DFT results

MACE-MPA-0 (machine-learned potential) run on LaLuMgO6Si (No. 146) finished: formation energy = -3.28 eV/atom